DFT (PBEsol) run on MnPdTe4 [C2/m] finished: longitudinal wave velocity of the polycrystalline aggregate = 3.286 km/s, transverse acoustic velocity vT in polycrystalline form = 1.766 km/s, ΘD (elastic) = 203.5 K
r²SCAN+D3(BJ) run on monoclinic ordered GeSSe₀.₅Te₀.₅ [Pm] finished: unit-cell parameter a = 6.285 angstrom, cell parameter along the b axis = 3.406 angstrom, cell parameter along the c axis = 6.405 angstrom, ρ = 5.038 g/cm^3, average nearest-neighbor distance ⟨dNN⟩ = 2.454 angstrom, average distance d_avg from Ge to the 6 nearest atoms = 2.564 angstrom
DFT (r2SCAN) run on orthorhombic SrYCuS₃ [Cmcm], phosphorus dopant on a sulfur site (PS) (5-fold site), site fraction 1/18 finished: substitution energy E_sub = 2.90 eV
BEEF-vdW run on tetragonal Ir₃Rh [I4/mmm] finished: density of states within about 0.2 eV of the Fermi energy = 1.046 states/eV per atom
DFT (r2SCAN) run on tetragonal Cr₈Co [I4/mmm], neutral chromium vacancy (VCr) (next to 2 Co and 6 Cr), simulation box of 27 atoms (remark: doubtful) finished: largest atomic spin magnetic moment = 1.681 μB
DFT (r2SCAN) run on RbKMnF6 [F-43m], (110) surface, 11.8 Å film finished: largest atomic spin magnetic moment = 2.572 μB
DFT (r2SCAN) run on ZnSiO3 [R3m] finished: unit-cell parameter a = 3.129 angstrom, cell parameter along the c axis = 16.62 angstrom, ρ = 5.002 g/cm^3, average nearest-neighbor distance ⟨dNN⟩ = 1.785 angstrom, min. internuclear distance = 1.667 angstrom [expt.: ZnSiO3 (amorphous): density = 3.86 g/cm³ (glass)]
DFT (PBEsol) run on orthorhombic MnFe₃B₄ [Pmm2], zinc dopant on an iron site (ZnFe) (site 3 of 3), site fraction 1/12 finished: unit-cell parameter a = 2.885 angstrom, cell parameter along the b axis = 2.945 angstrom, cell parameter along the c axis = 7.423 angstrom, mean dopant-site bond length (CN = 7) = 2.231 angstrom, ΔV/V (per-atom volumes) = 0.852 %
MACE-MPA-0 (machine-learned potential) run on Pt9Li2Ag [P-3m1] finished: transverse acoustic velocity vT in polycrystalline form = 1.991 km/s, ΘD (elastic) = 269.7 K
HSEsol run on tetragonal Hf₂TaIr [P4/mmm] finished: density of states within about 0.2 eV of the Fermi energy = 0.590 states/eV per atom, Fermi-surface average of vF = 5.362 10⁵ m/s
hybrid DFT (HSE06) run on Zr₅Ga₃, (101)-oriented film, ~7 Å thick, outermost Ga replaced by Si finished: workfunction = 3.56 eV
DFT (r2SCAN) run on orthorhombic ordered Hf₀.₅Ti₀.₅NbO₄ [Cmm2], (100)-oriented surface, film thickness 10.1 Å (remark: doubtful: the cells may differ in a second way, such as a distortion that only some of them made, so their differences needn't come from the stated change) finished: surface energy per unit area = 0.81 J/m2
DFT (r2SCAN) run on Mg2Cd2Zn4AsTe7 [Cm], middle pair finished: pair binding energy (negative = bound) = -0.011 eV
hybrid DFT (HSE06) run on monoclinic Na₂Li₂ZrSO₃ [Cm] (remark: doubtful: the cell and its end members may not have kept one structure) finished: ΔH_mix relative to Na₂Li₂ZrO₄ (C2/m) and Na₂Li₂ZrS₄ (C2/m) = 30.72 meV per atom
r²SCAN+D4 run on monoclinic BeZnS₂ [Cm], (010)-oriented surface, film thickness 5.4 Å finished: surface energy per unit area = 0.74 J/m2
hybrid DFT (HSE06) run on monoclinic PtPd₃Te₈ [C2/m], neutral palladium interstitial (Pdᵢ), simulation box of 36 atoms finished: density of states within about 0.4 eV of the Fermi energy = 0.375 states/eV per atom